First-principles data

PBEsol predicts that the (100) surface of CaCo2Sb2 [I4/mmm] (8.5 Å film) has a net spin moment of 0.4 Bohr magnetons per atom.